DFT results

Compound & Space group & System & Theory & Remark & Formation energy from the elements [eV per atom] \\
\hline
Sc5Ga2N7 & R-3m & - & MACE-MPA-0 (machine-learned potential) & - & -1.41 \\
ScBa2TaO6 & P4/mmm, tetragonal & P4/mmm ordering, 67% unlike pairs & r2SCAN & - & -3.51 \\
Cu2In3 & C2/m, monoclinic & - & SevenNet-0 (machine-learned potential) & doubtful: it relaxed to a cell whose proportions differ from the given one's by over 8% & 0.12 \\
Mg2GeSiO6 & R3, rhombohedral & - & PBEsol & - & -2.56 \\
Ge4SSeTe2 & P2/m, monoclinic & - & PBE & - & -0.12 \\
LiCuMn4S8 & F-43m, cubic & - & PBEsol & - & -0.71 \\
TiGeSi & Pmc21 & - & PBEsol & - & -0.50 \\
indium vanadate & Cmmm, orthorhombic & - & PW91 & doubtful: it includes the strain energy of another functional's geometry & -1.87 \\
Ho4NiGa12 & Im-3m, cubic & - & PBE & - & -0.56 \\
Pb2RuO4 & I4/mmm, tetragonal & - & r2SCAN & doubtful: it includes the strain energy of another functional's geometry & -1.07 \\
WSSe & P-6m2, hexagonal & - & PBE+D3(BJ) & - & -0.75 \\
VNbO4 & Pmma, orthorhombic & FM spin arrangement & PBEsol & - & -2.47 \\
ZrIr4Zn & F-43m & - & LDA & - & -0.27 \\
PbSrTi2O6 & Pmm2 & - & optB86b-vdW & doubtful: it includes the strain energy of another functional's geometry & -2.96 \\
WSTe & P-6m2, hexagonal & - & LDA & doubtful: it includes the strain energy of another functional's geometry & -0.50 \\
Ca3SiSe & P3m1, trigonal & - & r2SCAN & - & -0.96 \\
MnNi3Al2 & P4/mmm, tetragonal & - & PBEsol & - & -0.44 \\
MnRu3 & Pmmm, orthorhombic & - & PBEsol & doubtful: it includes the strain energy of another functional's geometry & 0.12 \\
Ti3VB4 & Pm, monoclinic & - & PBEsol & doubtful: it includes the strain energy of another functional's geometry & -0.88 \\
KFe2Sb2 & I4/mmm, tetragonal & - & WC & doubtful: it includes the strain energy of another functional's geometry & -0.06 \\
AlBN2 & P3m1, trigonal & - & LDA & doubtful: it includes the strain energy of another functional's geometry & -1.30 \\
TiTaGe2Si2 & F222, orthorhombic & - & TPSS & - & -0.46 \\
PbSi5Ge5C & Cm, monoclinic & - & LAK & doubtful: it includes the strain energy of another functional's geometry & 0.21 \\
BiTaC2 & R3m, rhombohedral & - & PBE+D3(BJ) & - & 0.71 \\